Simulation summary

formula	space group	case	method	remark	result
step SiH₂I₂* → SiH₂I* + I* on Cp-precovered CoSi(100) (Co/Si termination, 1.9 Cp nm⁻²)	-	1.56 nm² cell	optB88-vdW//rev-vdW-DF2	the same calculation in rev-vdW-DF2 missed its lab check on clean surfaces' barriers; the barrier may be too high, as the path starts above the reactants' lowest state; the clean surface's cell may differ in width	difference in gas-referenced transition-state energy between the covered and clean surfaces (covered − clean) 0.46 eV
organosilicate glass (SiCOH) with one methyl group to three Si (modelled as Si30C10O55H30)	-	reaction Si-CH3 + CH3OH → Si-OCH3 + CH4 of one molecule with one Si-CH3 bond, at one 1.84 Å bond picked as typical, with the attacked Si bonded to 3 O and 1 C, and the leaving C to 3 H and 1 Si at angles of 109°, 111° and 112° to the bond	transition-state theory on r2SCAN+rVV10	not checked against measurements; the glass is a bond-switching model; may be several orders of magnitude too high; no tunnelling or back reaction	log10(k/s⁻¹) at 25 °C, with the molecule already next to the bond -18.2; log₁₀ k_eff (effective rate per bond in s⁻¹, equilibrium with 1 bar gas, 25 °C) -21.0
α-Ga2O3	R-3c	interstitial Ag, in the growth that favours it most, with chemical potentials relative to the elements of 0 eV for Ag	r2SCAN with HSE06 band edges	a lower state may be missing; an unsure finite-size correction; the guest may have taken a host atom's site; not checked against measurements	defect formation energy at the valence band maximum (q = +5) -1.48 eV
Q³ α-cristobalite SiO₂(101) surface (4.9 SiOH nm⁻²)	-	gain peak (mostly the bend of OH bonded to Al and Si) in the infrared difference spectrum (after less before, reacting groups only, field normal to the surface, 20 cm-1 line width) of the step O-SiMe3* + AlCl3 → O-AlCl2* + SiMe3Cl (earlier: SiMe3(NMe2) binds at O-H and loses NMe2 as HNMe2), 1.6 nm² cell	r2SCAN+rVV10	not checked against measurements; the product may have lower forms	increase in I_IR per cell, reported as one line of the same peak amplitude 82 km/mol
c-boron arsenide	-	(C_As–C_As) defect complex, charge 0	DFT-r2SCAN	such values missed their lab check; one k-point can split like atoms by about 0.3 eV	As 3d binding-energy shift from the defect-free crystal in the initial-state approximation (average of 2 atoms 2.7 Å from the defect center) -0.23 eV; As 3d binding-energy shift from the defect-free crystal in the initial-state approximation (average of 2 atoms 4.3 Å from the defect center) 0.04 eV; As 3d binding-energy shift from the defect-free crystal in the initial-state approximation (average of 2 atoms 4.5 Å from the defect center) -0.22 eV; As 3d E_B(defective) − E_B(pristine) in the initial-state picture for an atom 4.9 Å from the defect centre 0.04 eV
non-polar orthorhombic (Pbcn) HfO2 with N on 3.12% of the anion sites and compensating vacancies on 1.56% of the O sites	-	clamped to the polar phase's (001) plane at -2% biaxial strain, in its own lowest orientation, Hf32O61N2 cell	r2SCAN+rVV10	-	average AIM (Bader) charge of Hf 2.71 e; average AIM (Bader) charge of O -1.37 e; average AIM (Bader) charge of N -1.68 e
Si₂N₂O (disilicon dinitride oxide)	-	PKA on the Si sublattice, sinoite structure, axes c < b < a, bonded to 3 N and 1 O, 200-atom cell at 0 K, kicked along [0.4 -1 0.14], 32° from pointing at a bonded neighbour, on a line that passes 0.5 Å from the Si atom 3.0 Å ahead, one trajectory after a recoil of 56.3 eV	r2SCAN molecular dynamics	-	kinetic energy of the primary knock-on atom at 36.96 fs 0.44 eV; kinetic energy of the primary knock-on atom at 55.3 fs 0.01 eV; kinetic energy of the primary knock-on atom at 83.28 fs 0.21 eV; kinetic energy of the primary knock-on atom at 123.46 fs 0.84 eV; kinetic energy of the primary knock-on atom at 184.81 fs 0.32 eV; kinetic energy of the primary knock-on atom at 275.46 fs 0.85 eV
CaCuSn	Imm2, orthorhombic	r2SCAN structure, axes a < c < b	LAK	-	G/A (ballistic) across (111) 0.349 ×10¹⁵ S/m²
reaction Cu(hfac)(cod)* → Cu(cod)* + hfac* on Al-terminated θ-CuAl2(001) precovered with 3.8 C2H5 per nm²	-	1.83 nm² cell, cod: 1,5-cyclooctadiene, hfac: hexafluoroacetylacetonate	RPBE//rev-vdW-DF2	the layer rearranges into a higher form than its reference, and a lower one may exist; an adsorbed state may be short-lived; it may split as it lands; the reactant is unbound in this method, so this means little	activation barrier relative to the adsorbed reactant 0.01 eV
Zr(cyclo[C(CH2)CHCHCHCH])(CH3O)(MeCp)(CH3) adsorbed on Al-terminated D023-ZrAl3(110)	-	-	optB88-vdW//rev-vdW-DF2	the same calculation in rev-vdW-DF2 missed its lab check	formation energy ΔE_f with respect to solid zirconium and gaseous CH₄, H₂O and H₂ 9.70 eV
F-modified α-Al₂O₃(0001) (O → 2 F, 5.1 nm⁻², from the bare surface)	-	recoil ejection of AlF from the surface, kick along the outward normal to the group AlF as a whole, which has 2 Al-O and 2 Al-F bonds to the surface and whose Al lies 1.15 Å below the highest atom, 1.37 nm² cell at 0 K	RPBE on r2SCAN geometries	not checked against measurements	energy to remove a neutral AlF fragment to infinity without any relaxation 9.95 eV
MoOF₄* → MoOF₃* + F* on Mo(110) precovered with 14.3 Zn/nm²	-	1.12 nm² cell	rev-vdW-DF2	this method missed its lab check on clean surfaces' barriers; DFT didn't follow the whole path	activation barrier relative to the adsorbed reactant 0.69 eV; transition-state energy relative to the gas-phase reactant -0.52 eV
GaAs (110) surface, otherwise clean	-	reaction CH3* + H* → CH4(g) (recombinative desorption) at two bonded surface atoms (In-CH3 and As-H), 1.35 nm² cell	RPBE//r2SCAN+rVV10	not checked against measurements	ΔE_rxn (separated products) -0.85 eV; surface reaction energy excluding product desorption -0.72 eV; E_des (product) -0.13 eV
amorphous In-Ga-Zn oxide (In:Ga:Zn = 2:3:1)	-	metal with a share of the trapped electrons at an O vacancy holding one H (charge -1; with two electrons trapped on metals)	LAK on r2SCAN geometries	such values missed their lab check, which had only other elements; a learned potential made the glass; some sites may ionize in a larger cell; some sites aren't minima in HSE06; some sites include a lasting rearrangement of the glass; most sites are probably less stable than at charge +1	mean absolute nuclear quadrupole coupling constant C_Q of indium-115 across the 3 sites with 5 bonded oxygen neighbours 230 MHz
Ga₇AlAs₈	F4̄3m, cubic	point defect K_Ga, an ordered alloy, on the 24g site with 4 As neighbours at a mean 2.46 Å	r2SCAN with HSE06 band edges	a further charge may be stable	highest thermodynamically stable charge state 0.00 e; q_min (lowest stable charge state) -2 e
aminated m-HfO₂(001) (3.8 bridging NH₂, 3.8 bridging OH per nm²) with adsorbed SF₆	-	coverage 0.95 per nm², intact	r2SCAN+rVV10	the surface is metastable, as it has a lower form	distortion energy of the surface on adsorption 0.00 eV; deformation energy of the adsorbate 0.00 eV; interaction energy of adsorbate and substrate frozen in their adsorbed geometries -0.36 eV; nonlocal dispersion contribution to the adsorption energy -0.27 eV
Si (silicon)	-	(Sn_Si–In_Si) defect complex, net spin 1 μB at charge 0 and 0 μB at charge -1	DFT-HSE06	the pair isn't bound at some charges; such energies were too low in their lab check	vertical optical emission energy, conduction band to defect, charge 0 before capture 0.61 eV; E_abs for electron photoemission to the conduction band from q = -1 (vertical) 0.90 eV; vertical emission energy for radiative hole capture at charge state -1 0.24 eV; vertical absorption energy for exciting a valence band electron to the defect at charge 0 0.53 eV
rutile stannic oxide	P4₂/mnm, tetragonal	point defect Sc_Sn, net spin 2 μB at charge +1 and 1 μB at charge 0	DD-r2SCAN	such values missed their lab check	accepting-mode phonon energy ħΩ for charge state +1, along the +1/0 configuration coordinate 28 meV; Franck–Condon relaxation energy in charge state 0 after a vertical transition from charge state +1 1.40 eV; Huang–Rhys S of the final charge state 0 after a vertical transition at the geometry of charge state +1 39; accepting-mode phonon energy ħΩ for charge state 0, along the +1/0 configuration coordinate 32 meV; emission FWHM at 0 K for electron capture in charge state +1 0.55 eV
Ru₂Al₃	I4/mmm, tetragonal	Bi diffusion by exchange with a vacancy, on Al's site, paired with a vacancy of Al	RPBE on r2SCAN geometries	not checked against measurements	solute–vacancy binding energy (positive = attractive) 0.83 eV
Al-O bond breaking by acid hydrolysis (H₃O⁺, aqueous) in the Al(OH)F(H₂O)-OAl(OH)₂(H₂O) cluster model of Al₂O₃	-	3 further explicit waters, etchant at 1 mol/L, hydrolysis	ωB97M-V/SMD//B3LYP-D4	this method missed its lab check; includes the metal's uptake of water; the metal may hold too few waters; forms with a further bridge, which can be much lower, were left out	Gibbs free energy of the product complex relative to the separated reactants at 25 °C -40.8 kJ/mol
SiBr₃Cl(ads) → SiBr₃(ads) + Cl(ads) on HfSi(210) (Si termination, b < c < a setting)	-	-	RPBE//rev-vdW-DF2	not checked against measurements	ΔE of reaction with adsorbates at infinite separation -2.07 eV
bixbyite In2O3	Ia-3	Os on In's site, on the In site with 6 O neighbours at a mean 2.19 Å, net spin 2 μB at charge +3 and 3 μB at charge +2, in a metastable form at charge +2	DFT-HSE06	such values missed their lab check	Franck–Condon relaxation energy in charge state +3 after a vertical transition from charge state +2 0.97 eV; Huang–Rhys S of the final charge state +3 after a vertical transition at the geometry of charge state +2 26; accepting-mode phonon energy ħΩ for charge state +3, along the +3/+2 configuration coordinate 33 meV; Franck–Condon relaxation energy in charge state +2 after a vertical transition from charge state +3 1.12 eV; Huang–Rhys S of the final charge state +2 after a vertical transition at the geometry of charge state +3 29; accepting-mode phonon energy ħΩ for charge state +2, along the +3/+2 configuration coordinate 34 meV
β-Si₃N₄(0001) with surface densities of 6.0 nm⁻² for NH₂ and 6.0 nm⁻² for NH	-	band of the antisymmetric N-H stretch of NH2 bonded to Hf and N (one mode per cell) at the reacting site after the step N-HfCl3* + N2H4 → N-HfCl2(NHNH2)* + HCl (earlier: HfCl4 binds at N-H and loses Cl as HCl), 1.5 nm² cell	DFT-PBEsol	not checked against measurements; the product may have lower forms	out-of-plane IR intensity per cell 4.6 km/mol
a-InGaZnO (In:Ga:Zn = 5:1:3)	-	Zn atom (bonded to 4 O; 3.31 Å from the defect) at an O vacancy holding one H (charge -1; as H on metal; the missing O was bonded to 4 In; nearest metals In at 1.7 Å, In at 1.8 Å, In at 2.2 Å, In at 2.4 Å and Zn at 3.2 Å)	LAK on r2SCAN geometries	such values missed their lab check; a learned potential made the glass; it may ionize in a larger cell; metals trap two of the electrons, and in HSE06 such forms are almost never as stable as charge +1	⁶⁷Zn quadrupolar coupling constant C_Q 14.7 MHz
a-InGaZnO (In:Ga:Zn = 3:2:1)	-	Ga atom (bonded to 4 O; 3.96 Å from the defect) at interstitial H (charge -1; as H on metal; nearest metals Ga at 1.6 Å, In at 2.3 Å, Zn at 2.7 Å, In at 2.8 Å and In at 3.3 Å)	LAK on r2SCAN geometries	such values missed their lab check; a learned potential made the glass; usually not the lowest form at this charge	⁷¹Ga C_Q -13.8 MHz
fourth transition state in the aqueous cleavage of the Si-N bond of SiF3-NHSiH3 (a cluster model of silicon nitride) by F⁻	-	4 further explicit waters, etchant at 1 mol/L, associative path; at this point: Si-N breaks	ωB97M-V/SMD//B3LYP-D4	-	Wiberg bond index of the Si–N bond to the leaving group 0.06; IAO charge on the central Si atom 2.02 e; intrinsic atomic orbital (IAO) charge of the departing nitrogen -1.01 e
CaF2	Fm-3m	Ga on Ca's site next to a vacancy of Ca, in the lowest form on its migration path	DFT-r2SCAN	a rival form or path lies close; not checked against measurements	lowest of the three principal elastic dipole components, charge -1, Fermi level pinned to the VBM (positive = lattice dilation) 3.1 eV; intermediate principal value of the elastic dipole tensor (positive = expansive) for charge state -1, Fermi level at the VBM 3.9 eV; highest elastic dipole principal value for the defect with charge -1, Fermi level at the top of the valence band (expansion positive) 6.5 eV
O-site N near the a-Al₂O₃/a-In₃GaZn₂O₈ interface	-	5.3 Å into the amorphous Al2O3 from interface 1, at a site bonded to 4 Al	DFT-r2SCAN	one site in one model; one charge is only metastable; the same calculation in HSE06 missed its lab check	thermodynamic transition level ε(0/-1) relative to the valence band maximum of amorphous In₃GaZn₂O₈ 1.20 eV
Ge₄SeS₃	P1̄, triclinic	point defect Crᵢ, an ordered alloy, with the pure elements as reservoirs	r2SCAN+rVV10 with HSE06 band edges	a lower state may be missing; not checked against measurements	formation energy with the Fermi level at midgap 1.08 eV; stable charge state q at midgap E_F 1 e
underdense amorphous InGaZnO₄ of density 4.75 g/cm³	-	Zn atom (bonded to 4 O; 1.98 Å from the defect) at an O vacancy (charge +2; the missing O was bonded to 1 In and 3 Zn; nearest metals Zn at 2.0 Å, Zn at 2.5 Å, In at 2.5 Å, Zn at 2.9 Å and Zn at 3.2 Å)	LAK on r2SCAN geometries	such values missed their lab check; a learned potential made the glass; the sign means little, as η is near 1	⁶⁷Zn quadrupolar coupling constant C_Q -11.5 MHz
m-zirconium dioxide	-	point defect As_O, on the O site with 3 Zr neighbours at a mean 2.09 Å, net spin 1 μB at charge +6 and 0 μB at charge +5, in a metastable form at charge +5	HISS	it has rearranged away from the named sites; one charge is never the lowest (negative U); an unsure charge correction; the host also self-traps holes; such values missed their lab check	vertical emission energy for radiative hole capture at charge state +5 0.10 eV; vertical absorption energy for exciting a valence band electron to the defect at charge +6 3.29 eV
GaN (gallium(III) nitride)	-	(Sc_Ga–B_Ga) defect complex, charge +1, Cs symmetry, local vibrational mode: the highest of 8, mainly a stretch of N-B	HSE06 at r2SCAN's lattice	-	harmonic vibrational frequency 1023 cm^-1